First-principles data

Sn$_8$Fe$_7$MgCu$_{16}$Se$_{32}$ (I$\bar{4}$2m)
functional: r2SCAN
largest atomic magnetic moment: 3.29 Bohr magnetons
saturation magnetisation μ_0M_s: 0.00 T
energy gain of the FM state over the most stable alternative spin configuration: -20 meV per magnetic atom

Ca2ZrO4 (Pbam), (111) surface
functional: G0W0 from r2SCAN, with the vacuum from r2SCAN
G0W0 electron affinity: 0.33 eV
ionisation potential of the most stable crystal face from one-shot GW: 6.56 eV

AuCsI$_2$Br (I4/mmm)
functional: HSE06
theoretical minimum direct band gap: 0.79 eV

Ni3B (Pnma), interstitial Si
functional: r2SCAN
remark: with one B atom pushed out of its site, with the framework broken
Si–host binding energy for a single guest atom: -0.64 eV

ruthenium germanide RuGe$_4$ (I4/mcm)
functional: r2SCAN
magnetic moment per atom: 0.00 μB per atom

kyawthuite (bismuth antimonate) (C2/c), neutral V$_{Bi}$ defect, Bi-rich
functional: r2SCAN
ΔE$_f$: 7.38 eV

intermetallic VAu$_4$ (I4/m)
functional: r2SCAN
K$_0$: 147 GPa

Cu2CdSiTe2S2 (C2)
functional: r2SCAN
volumetric mass density: 5.25 g/cm^3
formation energy ΔE$_{cp}$ relative to the most competing phases: 58 meV per atom
cohesive energy (E$_{coh}$): 3.40 eV per atom

Ti$_3$GeO$_8$(101) slab (C222)
functional: r2SCAN+rVV10
electron affinity (semilocal DFT): 4.78 eV
VBM depth below vacuum (semi-local functional): 7.56 eV

tetraarsenic triselenide (As$_4$Se$_3$) (R$\bar{3}$m)
functional: r2SCAN+D4
volume per atom: 23.0 Å3/atom

zinc beryllium sulfide Zn$_3$BeS$_4$ (R3m)
functional: the study of doping limits (r2SCAN, against HSE06's band edges)
n-type doping limit below the conduction band minimum: 0.943 eV
E$_{pin}$(p-type) − E$_{VBM}$: -0.28 eV

lanthanum gallium bismuth antimonide LaGaBiSb (C222$_1$)
functional: r2SCAN+rVV10
volumetric mass density: 7.83 g/cm^3
formation energy ΔE$_{cp}$ relative to the most competing phases: 14 meV per atom
cohesive energy (E$_{coh}$): 3.92 eV per atom
DOS(E$_F$): 0.17 per eV per atom